| Formula | Space group | Functional | Density [g/cm³] | Energy above competing phases [meV/atom] | Cohesive energy [eV/atom] |
|---|---|---|---|---|---|
| orthorhombic cesium telluride Cs2Te3 | Cmc21, no. 36 | r²SCAN+rVV10 | 4.83 | -15 | 2.74 |